InGaZnO4 (amorphous, low density, 5.24 g/cm³), O atom (bonded to 3 In and 1 Ga; 3.50 Å from the defect) at an O vacancy (charge +2; the missing O was bonded to 2 Ga and 1 Zn; nearest metals Zn at 2.3 Å, Ga at 2.5 Å, Ga at 2.7 Å, In at 3.3 Å and Ga at 3.8 Å) / r2SCAN meta-GGA (remark: not checked against measurements; a learned potential made the glass; includes a lasting rearrangement of the glass; without the cell's charged background, about 0.2 eV higher per unit of positive charge; with the core hole its sign may differ) / initial-state O 1s binding-energy shift (relative to its element's mean in the defect-free film) 0.17 eV / initial-state O 1s binding-energy shift (relative to the same atom without the defect) -0.18 eV
CSi in F-43m, hydrogen interstitial at the C-core Lomer edge dislocation, Burgers vector 1/2⟨110⟩, line along ⟨110⟩, glide plane (001), core structure: 5/7 ring, one defect per 12.3 Å of line / r2SCAN meta-GGA (remark: the crystal between the cell's cores is strongly sheared) / distance from H to its nearest atom (in the bulk, charge +1) 1.11 Å / Löwdin charge of H (in the bulk, charge +1) 0.27 e